Computed values

We ran vdW-DF on rhombohedral MgLu₂CoO₆ [#148] and found that its ΔHf is -2.8 eV per atom.
We ran rev-vdW-DF2 on rhombohedral Bi₂S₂Se [#166] and found that its ΔHf is -0.4 eV per atom.
When orthorhombic Co₂RhAl₃ [#65] is calculated with PET-OMat-S (machine-learned potential), the ΔHf is -0.7 eV per atom.
We ran DFT (LDA) on YNi4Sn [Cmmm] and found that its ΔHf is -0.4 eV per atom.
We ran DFT (LDA) on LaYSn2 [Amm2] and found that its ΔHf is -0.8 eV per atom.
When monoclinic LiHF [#12] is calculated with DFT (PBEsol), the ΔHf is -1.9 eV per atom.
When tetragonal GaAl₂BN₄ [#121] is calculated with DFT (LDA) (remark: doubtful: it includes the strain energy of another functional's geometry), the ΔHf is -1.3 eV per atom.
We ran DFT (r2SCAN) on hexagonal CaNi₃In₂ [#191] and found that its ΔHf is -0.2 eV per atom.
We ran BEEF-vdW on cubic MgTaRu₂ [#225] and found that its ΔHf is -0.3 eV per atom.
We ran DFT (r2SCAN) on rhombohedral Cs₄HgP₂ [#166] and found that its ΔHf is -0.5 eV per atom.
We ran PET-OMAD-S (machine-learned potential) on rhombohedral TiSiC₂ [#160] and found that its ΔHf is -0.1 eV per atom.
When cubic AuCu [#221] is calculated with DFT (LDA) (remark: doubtful: it includes the strain energy of another functional's geometry), the ΔHf is 0.0 eV per atom. Experiment gives AuCu (AuCu I, P4/mmm) a formation enthalpy of -17.9 kJ/mol (298 K).
We ran hybrid DFT (HSE06) on tetragonal YZnPO [#129] (remark: doubtful: it includes the strain energy of another functional's geometry) and found that its ΔHf is -2.0 eV per atom.
When Ta2ZrV2N5 [P3m1] is calculated with r2SCAN+SOC, the ΔHf is -1.3 eV per atom.
When tetragonal Ba₂CaLaSb₂ [#115] is calculated with hybrid DFT (HSE06), the ΔHf is -0.9 eV per atom.
We ran DFT (PBEsol) on rhombohedral Ta₂W₃Mo₂ [#166] and found that its ΔHf is -0.1 eV per atom.
When monoclinic RbCdIrBr₄Cl₂ [#5] is calculated with BEEF-vdW, the ΔHf is -1.0 eV per atom.
When monoclinic InGa₂As₂Sb [#8] is calculated with MACE-MPA-0 (machine-learned potential), the ΔHf is -0.2 eV per atom.
When orthorhombic MgZrCo [#63] is calculated with PET-OMat-S (machine-learned potential), the ΔHf is -0.2 eV per atom.
When hexagonal WAl₅ [#182] is calculated with AM05 (remark: doubtful: it includes the strain energy of another functional's geometry), the ΔHf is -0.2 eV per atom.
We ran DFT (r2SCAN) on monoclinic Ca₃YSc₂Pt₆ [#5] and found that its ΔHf is -1.1 eV per atom.
When LaAlB2O6 [R-3] is calculated with DFT (PBEsol), the ΔHf is -3.0 eV per atom.
When tetragonal Au₂AgGa [#123] is calculated with DFT (LDA), the ΔHf is -0.1 eV per atom.
When hexagonal CaPdTe [#187] is calculated with hybrid DFT (HSE06) (remark: doubtful: it includes the strain energy of another functional's geometry), the ΔHf is -1.3 eV per atom.
We ran DFT (r2SCAN) on rhombohedral In₃Al₂P₂Sb₃ [#160] and found that its ΔHf is -0.3 eV per atom.
We ran RPA@r2SCAN on tetragonal MoNi [#129] and found that its ΔHf is 0.1 eV per atom.
We ran PET-OMAD-S (machine-learned potential) on Pt2CuAl [I4/mmm] and found that its ΔHf is -0.7 eV per atom.
When tetragonal BSi₂As [#122] is calculated with r2SCAN+SOC, the ΔHf is -0.1 eV per atom.
When Hf2CuAs4 [P-4m2] is calculated with DFT (LDA) (remark: doubtful: it includes the strain energy of another functional's geometry), the ΔHf is -0.6 eV per atom.
When BaHfAs2O8 [C2/m] is calculated with WC (remark: doubtful: it includes the strain energy of another functional's geometry), the ΔHf is -2.2 eV per atom.
We ran MACE-MPA-0 (machine-learned potential) on orthorhombic Ag₃Zn₅ [#65] (remark: doubtful: it relaxed to a cell whose proportions differ from the given one's by over 8%) and found that its ΔHf is 0.0 eV per atom.
We ran hybrid DFT (HSE06) on tetragonal Pt₅InAs [#123] (remark: doubtful: it includes the strain energy of another functional's geometry) and found that its ΔHf is -0.5 eV per atom.